Compound, Case, Theory, Remark, Shortest bond length O-Al [Å], Longest bond length O-Al [Å], Hydrogen-bond length from H to its acceptor (accepted from O) [Å]
hydroxylated α-Al2O3(0001) substrate with 5.1 × 10¹⁴ terminal and 5.1 × 10¹⁴ bridging OH groups per cm², "surface O atom (bonded to 3 Al; accepting an H bond from O; 2.4 Å below the adsorbate-free surface's top heavy atom) beside intact adsorbed pyridine, surface coverage 0.73 nm⁻²", r2SCAN+rVV10, a bond of the surface opens, 1.77, 1.91, 1.53